DFT-PBEsol gives orthorhombic Pb<sub>2</sub>Si<sub>2</sub>Ge<sub>3</sub>C (space group Fmm2) a density of states within about 0.4 eV of the Fermi level of 0.333 states/eV per atom.
DFT-PBEsol predicts that an aluminum-on-silicon substitution (site 2 of 2) in trigonal SnSi<sub>2</sub>Ge<sub>3</sub> (space group P3m1) (site fraction 1/8) has a density of states within about 0.4 eV of the Fermi level of 0.117 states/eV per atom.
DFT-PBEsol gives monoclinic V<sub>2</sub>SbTeS (space group P2<sub>1</sub>/m) a density of states within about 0.4 eV of the Fermi level of 0.620 states/eV per atom.
DFT-PBE gives Li4Mg2Ag8ZnCd (space group P2/m) a density of states within about 0.4 eV of the Fermi level of 0.310 states/eV per atom and an energy of mixing from Li2MgAg4Cd and Li2MgAg4Zn in the R-3m structure of -0.165 meV/atom.
TPSS gives tetragonal TaSiAs (space group P4/nmm) a density of states within about 0.4 eV of the Fermi level of 0.246 states/eV per atom.
optB88-vdW gives SbBN2 (space group P3m1) (remark: doubtful: the average over energy may be far from the value at the Fermi level itself, and can even change the other way) a density of states within about 0.4 eV of the Fermi level of 0.035 states/eV per atom.
DFT-PBE predicts that monoclinic TiHfSi<sub>2</sub> (space group P2<sub>1</sub>/m) (biaxially strained by -0.8% in the ordered crystal's own (001) plane) (remark: doubtful: the average over energy may be far from the value at the Fermi level itself, and can even change the other way) has a density of states within about 0.4 eV of the Fermi level of 0.353 states/eV per atom.
PW91 predicts that Cl substituting for Te (site 1 of 2) in ScTe (space group P63/mmc) (25% Cl) has a density of states within about 0.4 eV of the Fermi level of 0.846 states/eV per atom.
DFT-PBEsol gives a carbon-on-nitrogen substitution (1-fold site) in a sheet of MoBiN<sub>3</sub> (16.7% C doping) (remark: doubtful) a density of states within about 0.4 eV of the Fermi level of 0.653 states/eV per atom.
DFT (LDA) predicts that trigonal SnInCuAu (space group P3m1) has a density of states within about 0.4 eV of the Fermi level of 0.343 states/eV per atom.
BLYP predicts that an antimony-on-aluminum substitution in cubic AlLa<sub>3</sub>C (space group Pm-3m) (site fraction 1/8) has a density of states within about 0.4 eV of the Fermi level of 0.707 states/eV per atom.
DFT-PBE predicts that monoclinic Ni<sub>3</sub>Pt<sub>4</sub> (space group Cm) has a density of states within about 0.4 eV of the Fermi level of 1.430 states/eV per atom, a spin polarisation near the Fermi level of -39.69 % and a largest spin moment on one atom of 0.747 μB.
MS2 predicts that monoclinic NbTaN (space group Cm) has a density of states within about 0.4 eV of the Fermi level of 0.383 states/eV per atom.
DFT-r2SCAN gives Cu substituting for Ni in NiAs-type NiTe (space group P63/mmc) (under +0.5% of biaxial strain in the (0001) plane, 1 in 16) a density of states within about 0.4 eV of the Fermi level of 0.602 states/eV per atom.
vdW-DF-C09 predicts that hcp Mg has a density of states within about 0.4 eV of the Fermi level of 0.389 states/eV per atom, a Drude plasma energy (mean over directions) of 7.760 eV, a Drude plasma energy (in the basal plane) of 7.550 eV, a Drude plasma energy (along c) of 8.165 eV, a resistivity times mean free path, ρλ (mean over directions) of 9.556 10⁻¹⁶ Ω m² and a resistivity times mean free path, ρλ (in the basal plane) of 9.880 10⁻¹⁶ Ω m².
DFT (LDA) predicts that selenium on a lattice site in orthorhombic P (space group Cmce) (site fraction 1/24) has a density of states within about 0.4 eV of the Fermi level of 0.182 states/eV per atom.
DFT-PBEsol predicts that rhombohedral WTa<sub>2</sub>N<sub>3</sub> (space group R32) has a density of states within about 0.4 eV of the Fermi level of 0.322 states/eV per atom and an energy of mixing from WN and TaN in the P-6m2 structure of -13.07 meV/atom.
DFT-PBE gives cubic Nb<sub>3</sub>Ta (space group Fm-3m) a density of states within about 0.4 eV of the Fermi level of 1.385 states/eV per atom, a highest zone-centre vibration of the computed cell of 201.9 cm⁻¹ and an energy of mixing from Nb and Ta in the Im-3m structure of 0.187 meV/atom.
DFT-PBE predicts that CaHfAs2 (space group R-3m) (under -0.5% of biaxial strain in the (0001) plane ({111} on the underlying cubic axes)) has a density of states within about 0.4 eV of the Fermi level of 0.166 states/eV per atom.
DFT-PBEsol predicts that a mercury-on-aluminum substitution (7-fold site) in trigonal Al<sub>2</sub>GaEuAs (space group P3m1) (site fraction 1/12) (remark: doubtful) has a density of states within about 0.4 eV of the Fermi level of 0.780 states/eV per atom and a spin polarisation near the Fermi level of 64.95 %.
DFT-PBE gives a neutral B-on-Li antisite in LiBSTe (space group Pmm2) (32-atom cell) a density of states within about 0.4 eV of the Fermi level of 0.217 states/eV per atom.
DFT-PBEsol gives a barium-on-lanthanum substitution (next to 16 Al) in tetragonal Al<sub>7</sub>CuLa<sub>2</sub> (space group P4mm) (25% Ba doping) a density of states within about 0.4 eV of the Fermi level of 0.323 states/eV per atom.
PW91 gives Ni3S4 (space group Fd-3m) a density of states within about 0.4 eV of the Fermi level of 0.615 states/eV per atom.
DFT-PBE gives a phosphorus-on-tellurium substitution (site 1 of 4) in trigonal WSTe (space group P3m1) (site fraction 1/12) (remark: doubtful) a density of states within about 0.4 eV of the Fermi level of 0.181 states/eV per atom.
vdW-DF gives a neutral tungsten vacancy in orthorhombic WTaN<sub>2</sub> (space group Pmm2) (32-atom supercell) a density of states within about 0.4 eV of the Fermi level of 0.230 states/eV per atom.
r2SCAN+D3(BJ) predicts that tetragonal Tl<sub>2</sub>Au (space group I4/mcm) has a density of states within about 0.4 eV of the Fermi level of 0.420 states/eV per atom.
DFT-PBEsol predicts that Si2CGe (space group P-4m2) has a density of states within about 0.4 eV of the Fermi level of 0.208 states/eV per atom.
DFT-PBE predicts that cubic FeGeNi<sub>4</sub>O<sub>8</sub> (space group F-43m) (remark: not the ground state; doubtful) has a density of states within about 0.4 eV of the Fermi level of 0.510 states/eV per atom, a largest spin moment on one atom of 3.693 μB and an energy of mixing from FeNi2O4 and GeNi2O4 in the Fd-3m structure of 2.452 meV/atom.
revTPSS gives an arsenic-on-phosphorus substitution (site 1 of 3) in tetragonal Ni<sub>6</sub>Ca<sub>2</sub>P<sub>5</sub> (space group I4/mmm) (20% As doping) a density of states within about 0.4 eV of the Fermi level of 0.566 states/eV per atom.
DFT-PBE predicts that orthorhombic TiWHf<sub>2</sub>O<sub>8</sub> (space group Cmmm) (remark: doubtful) has a density of states within about 0.4 eV of the Fermi level of 0.547 states/eV per atom.
RPBE predicts that C15 ZrV2 (space group Fd-3m) has a density of states within about 0.4 eV of the Fermi level of 1.821 states/eV per atom.
DFT-PBEsol predicts that a neutral thorium vacancy in tetragonal GaTh<sub>2</sub> (space group I4/mcm) (24-atom supercell) has a density of states within about 0.4 eV of the Fermi level of 1.135 states/eV per atom.